r2SCAN ΔSCF on r2SCAN+rVV10 geometries run on dehydrated amorphous SiO2 with strained, exposed Si sites and 1.4 free OH/nm², C atom (in C7H6O; bonded to H and 2 C; one of 5 alike) of reacted benzaldehyde (inserted into a surface Si-O bond), coverage 0.69 per nm² (remark: not checked against measurements; one small patch, and a learned potential made the glass; the surface is metastable, as it has a lower form; other products may be lower) finished: core-level C 1s binding-energy shift (relative to C bonded to H and 2 C in gaseous benzaldehyde, 1.39 and 1.39 Å from its heavy neighbours) = -1.00 eV, initial-state part of the C 1s shift (relative to C bonded to H and 2 C in gaseous benzaldehyde, 1.39 and 1.39 Å from its heavy neighbours) = -0.46 eV, final-state (screening) part of the C 1s shift (relative to C bonded to H and 2 C in gaseous benzaldehyde, 1.39 and 1.39 Å from its heavy neighbours) = -0.54 eV
r2SCAN ΔSCF on r2SCAN+rVV10 geometries run on O(2×2)/Ru(0001) surface with hcp-site O at 1/4 ML coverage, C atom (in C6H5S; bonded to H and 2 C, and to Ru of the surface; C-C 1.44 to 1.45 Å, C-surface Ru 2.20 Å; one of 3 alike) of reacted PhSH (split into C6H5S (on O and Ru) and H (on Ru)), coverage 0.99 per nm² (remark: not checked against measurements; other products may be lower) finished: core-level C 1s binding-energy shift (relative to C bonded to H and 2 C in gaseous PhSH, 1.39 and 1.39 Å from its heavy neighbours, after adding the adsorbate-free surface's work function) = -1.28 eV, initial-state part of the C 1s shift (relative to C bonded to H and 2 C in gaseous PhSH, 1.39 and 1.39 Å from its heavy neighbours, after adding the adsorbate-free surface's work function) = 1.48 eV, final-state (screening) part of the C 1s shift (relative to C bonded to H and 2 C in gaseous PhSH, 1.39 and 1.39 Å from its heavy neighbours, after adding the adsorbate-free surface's work function) = -2.76 eV
PBEsol ΔSCF on r2SCAN geometries run on beta-N4Si3 in P63/m, hexagonal, O_i–C_N, charge -1, on the N site with 3 Si at 1.73 to 1.74 Å, atom: C with 1 O at 1.49 Å and 3 Si at 1.84 Å, part of the defect (remark: such values missed their lab check) finished: C 1s core-level binding energy shift relative to substitutional C on the Si site in charge state 0 = -5.62 eV
r2SCAN ΔSCF on r2SCAN+rVV10 geometries run on clean anatase TiO2(101) surface, C atom (in C6H18HfN3; bonded to 3 H and N; one of 6 alike) of the adsorbed product of the step Hf(NMe2)4 → Hf(NMe2)3* + NMe2*, coverage 0.86 per nm² (remark: not checked against measurements; the product may have lower forms) finished: C 1s binding energy shift relative to C bonded to 3 H and one N in gas-phase TDMAH = -0.26 eV, C 1s BE shift due to initial-state effects, relative to C with bonds to 3 H and N in Hf(NMe2)4 vapor = 1.04 eV, electronic relaxation contribution to the carbon 1s core-electron binding energy shift relative to C bound to 3 H and N in gas-phase Hf[N(CH3)2]4 = -1.30 eV
PBEsol ΔSCF on r2SCAN geometries run on m-HfO2, C_O–C_O, charge -2, on the O site with 4 Hf at 2.14 to 2.25 Å and the O site with 3 Hf at 2.04 to 2.14 Å, atom: C with 1 C at 1.55 Å and 4 Hf at 2.11 to 2.25 Å, part of the defect (remark: such values missed their lab check) finished: C 1s core-level binding energy shift relative to interstitial C in charge state +4 = -10.12 eV
PBEsol ΔSCF on r2SCAN+rVV10 geometries run on uncovered (110) face of molybdenum, C atom (bonded to H and 2 C; one of 2 alike) of intact adsorbed MgCp2, coverage 0.89 per nm² (remark: not checked against measurements; partly dissociated, with a bond stretched by over 18%) finished: core-level C 1s binding-energy shift (relative to C bonded to H, 2 C and Mg in gaseous MgCp2, after adding the adsorbate-free surface's work function) = -0.99 eV
PBEsol ΔSCF on r2SCAN+rVV10 geometries run on uncovered (110) face of tungsten, C atom (bonded to O and Mo, and to 3 W of the surface; one of 3 alike) of intact adsorbed Mo(CO)6, coverage 0.88 per nm² (remark: not checked against measurements; at best metastable, as a reacted form is lower) finished: C 1s core-level shift (work function of the adsorbate-free surface added) with respect to C bound to O and Mo in gaseous molybdenum hexacarbonyl = -3.69 eV
HSE06 ΔSCF on r2SCAN+rVV10 geometries run on bare Si(100), with buckled dimers (p(2×2)), C atom (in C2H5; bonded to 3 H and C) of reacted AlEt3 (split into C4H10Al (on Si) and C2H5 (on Si)), coverage 0.85 per nm² (remark: not checked against measurements; other products may be lower) finished: C 1s binding energy shift relative to C bonded to 3 H and C in gas-phase AlEt3 = -0.77 eV
RPBE ΔSCF on r2SCAN+rVV10 geometries run on clean TiN(100), C atom (bonded to 2 C and N) of intact adsorbed aniline, coverage 0.86 per nm² (remark: not checked against measurements) finished: core-level C 1s binding-energy shift (relative to C bonded to N and 2 C in gaseous aniline, after adding the adsorbate-free surface's work function) = -2.53 eV
PBEsol ΔSCF on r2SCAN+rVV10 geometries run on uncovered (111) face of copper, C atom (bonded to 3 H and Si; one of 3 alike) of intact adsorbed SiMe3(OMe), coverage 1.14 per nm² (remark: not checked against measurements; the hole is probably overscreened in this small cell) finished: core-level C 1s binding-energy shift (relative to C bonded to 3 H and Si in gaseous SiMe3(OMe), after adding the adsorbate-free surface's work function) = -0.92 eV
PBEsol ΔSCF on r2SCAN+rVV10 geometries run on clean NiAl(110), C atom (bonded to H and 2 C, and to Ni of the surface) of intact adsorbed hexafluoroacetylacetone (enol), coverage 1.08 per nm² (remark: not checked against measurements) finished: core-level C 1s binding-energy shift (relative to C bonded to H and 2 C in gaseous Hhfac, after adding the adsorbate-free surface's work function) = -2.30 eV
r2SCAN ΔSCF on r2SCAN+rVV10 geometries run on hydroxylated (010) face of beta-Ga2O3 bearing 5.8 terminal and 5.8 bridging OH groups per square nanometer, C atom (in C2H6Ga; bonded to 3 H and Ga; one of 2 alike) of the adsorbed product of the step O-H* + GaMe3 → O-GaMe2* + CH4, coverage 0.73 per nm² (remark: not checked against measurements; the product may have lower forms) finished: C 1s core-level shift relative to C bonded to 3 H and Ga in gas-phase GaMe3 = -1.09 eV, initial-state part of the C 1s shift (relative to C bonded to 3 H and Ga in gaseous GaMe3) = 0.12 eV, final-state (screening) part of the C 1s shift (relative to C bonded to 3 H and Ga in gaseous GaMe3) = -1.21 eV
PBEsol ΔSCF on r2SCAN+rVV10 geometries run on bare, unpassivated amorphous InGaZnO4, C atom (bonded to O and Mo; one of 6 alike) of intact adsorbed Mo(CO)6, coverage 0.86 per nm² (remark: not checked against measurements; one small patch, and a learned potential made the glass) finished: core-level C 1s binding-energy shift (relative to C bonded to O and Mo in gaseous hexacarbonylmolybdenum) = -0.30 eV
r2SCAN ΔSCF on HSE06 geometries run on SiO2 on the polar faces of 4H-SiC, C atom (bonded to 1 C at 1.38 Å and 2 Si at 1.84 to 1.87 Å; bonded to the added C; 3.3 Å into the 4H-SiC from the interface at the C face (000-1) of 4H-SiC) at interstitial C (charge 0; 2.4 Å into the 4H-SiC from the interface at the C face (000-1) of 4H-SiC) in a stack (remark: atoms' shifts narrowly missed their lab check; one small model of the interface) finished: C 1s chemical shift relative to the same atom in the absence of the defect = 0.35 eV
PBEsol ΔSCF on r2SCAN+rVV10 geometries run on amorphous Al2O3 with 7.2 F per nm², C atom (in CH3; bonded to 3 H, and to Al of the surface) of reacted AlMe3 (split into C2H6Al (on F) and CH3 (on Al)), coverage 0.90 per nm² (remark: not checked against measurements; one small patch, and a learned potential made the glass; the surface is metastable, as it has a lower form; other products may be lower) finished: C 1s core-electron binding energy shift (ΔCEBE) relative to C attached to 3 H and Al in an isolated Al(CH3)3 molecule = 0.31 eV
r2SCAN ΔSCF on r2SCAN+rVV10 geometries run on bare NiSi(010), in the setting Pnma, whose b is the shortest axis, C atom (bonded to 3 H and Si; one of 3 alike) of intact adsorbed SiHMe3, coverage 0.89 per nm² (remark: not checked against measurements; the thin slab distorts; the surface is metastable, as it has a lower form; the hole is probably overscreened in this small cell) finished: core-level C 1s binding-energy shift (relative to C bonded to 3 H and Si in gaseous SiHMe3, after adding the adsorbate-free surface's work function) = -0.72 eV, final-state (screening) part of the C 1s shift (relative to C bonded to 3 H and Si in gaseous SiHMe3, after adding the adsorbate-free surface's work function) = -1.59 eV
PBEsol ΔSCF on r2SCAN+rVV10 geometries run on Ir(111), with a quarter layer of O in fcc hollows (2×2), C atom (in C2H5; bonded to 2 H and C, and to Ir of the surface) of reacted ZnEt2 (split into C2H5Zn (on Ir) and C2H5 (on Ir)), coverage 0.98 per nm² (remark: not checked against measurements; other products may be lower) finished: core-level C 1s binding-energy shift (relative to C bonded to 2 H, C and Zn in gaseous ZnEt2, after adding the adsorbate-free surface's work function) = -0.99 eV
r2SCAN ΔSCF on r2SCAN+rVV10 geometries run on clean monoclinic ZrO2(-111) surface, C atom (bonded to 2 H, O and C) of intact adsorbed EtOH, coverage 0.75 per nm² (remark: not checked against measurements) finished: core-level C 1s binding-energy shift (relative to C bonded to 2 H, O and C in gaseous EtOH) = -0.52 eV, initial-state part of the C 1s shift (relative to C bonded to 2 H, O and C in gaseous EtOH) = 0.89 eV, final-state (screening) part of the C 1s shift (relative to C bonded to 2 H, O and C in gaseous EtOH) = -1.41 eV
r2SCAN ΔSCF run on diamond-cubic Ge in Fd-3m, cubic, Sb_Ge–C_Ge, at the measured lattice, charge +1, atom: C with 3 Ge at 2.10 Å and 1 Sb at 2.27 Å, part of the defect (remark: such values missed their lab check; one k-point can split like atoms by about 0.3 eV) finished: C 1s core-level binding energy shift relative to substitutional C on the Ge site in charge state 0 = 0.35 eV, initial-state contribution to the C 1s core-level shift relative to substitutional C on the Ge site in charge state 0 = 0.40 eV, final-state contribution to the C 1s core-level shift relative to C on the Ge site in charge state 0 = -0.05 eV
PBEsol ΔSCF on r2SCAN+rVV10 geometries run on uncovered (0001) face of cobalt, C atom (in C4H10Ga; bonded to 3 H and C; one of 2 alike) of reacted GaEt3 (split into C4H10Ga (on Co) and C2H5 (on Co)), coverage 1.19 per nm² (remark: not checked against measurements; other products may be lower) finished: C 1s binding energy shift relative to C bonded to 3 H and C in gas-phase triethylgallium, after adding the work function of the adsorbate-free surface = -0.89 eV
PBEsol ΔSCF on r2SCAN geometries run on cubic diamond (C), O_C–Ge_C, charge -2, atom: C with 3 C at 1.45 to 1.54 Å and 1 Ge at 2.21 Å, 2.0 Å from the defect (remark: such values missed their lab check) finished: C 1s core-level shift relative to the perfect crystal = -4.43 eV